DFT results

MgZn3Se4 (P-43m), Ge on Zn's site, an ordered alloy | DFT-HSE06 (remark: a charge may not be stable) | full width at half maximum of the emission band at 300 K for hole capture at charge 0 0.36 eV
MgZnSe2 (P-4m2), Re on Zn's site, an ordered alloy | DD-RSH-CAM | full width at half maximum of the emission band at 300 K for hole capture at charge 0 0.38 eV
orthorhombic MgZnO2 (Pmc21), W at the Zn position (W_Zn), alloy with ordered site occupancies | DD-RSH-CAM | full width at half maximum of the emission band at 300 K for hole capture at charge +2 0.79 eV
Aurivillius-phase SrBi2Ta2O9 (Cmc21), Cu on Bi's site | DFT-HSE06 (remark: a charge may not be stable; this method missed its lab check on levels) | photoluminescence linewidth at 300 K for recombination of a conduction-band electron with the defect in charge state 0 0.73 eV
Ga3AlP4 (P-43m), Pt on Ga's site, an ordered alloy | DFT-HSE06 | photoluminescence linewidth at 300 K for recombination of a conduction-band electron with the defect in charge state 0 0.26 eV
LiNbO3-type LiTaO3, Au at the Ta position (Au_Ta) | DFT-HSE06 (remark: a charge may not be stable) | photoluminescence linewidth at 300 K for recombination of a conduction-band electron with the defect in charge state -1 0.77 eV
zircon (ZrSiO4), Mn interstitial (Mn_i) | DD-RSH-CAM (remark: a lower state may be missing; this method missed its lab check on levels) | photoluminescence linewidth at 300 K for recombination of a conduction-band electron with the defect in charge state +3 0.89 eV
Zn2SnO4 (P4122), Co on Sn's site | DFT-HSE06 (remark: a charge may not be stable; this method missed its lab check on levels) | photoluminescence linewidth at 300 K for recombination of a conduction-band electron with the defect in charge state 0 0.55 eV